Calculated properties

vdW-DF3-opt2 predicts that trigonal I4 Pt1 Te2 Zn2 (P-3m1, No. 164) has an atomic volume of 30.1 Å³ per atom.
GGA-PBE gives MoCrB2 (I41md) an atomic volume of 9.4 Å³ per atom.